First-principles data

## SrGd2O4 (strontium gadolinium oxide) in No. 62, neutral missing oxygen atom (VO), Wyckoff 4c, x = 0.13, y = 0.25, z = 0.52, oxygen-rich
r2SCAN meta-GGA results
defect formation energy: 6.87 eV